Simulation summary

compound  system  functional  remark  longest O–O bond in the adsorbed species [angstrom]
O$_{3}$* on Ru(10$\bar{1}$5) bearing 1.2 pre-adsorbed 1,3-cyclohexadiene (chd) molecules per nm²  1.69 nm² cell, chd: 1,3-cyclohexadiene  rev-vdW-DF2  includes a transfer of charge that depends on the cell, and is probably overstated; an adsorbed state may be short-lived; only a state on top of the layer, and a chemisorbed one may have been missed; it may split as it lands  1.31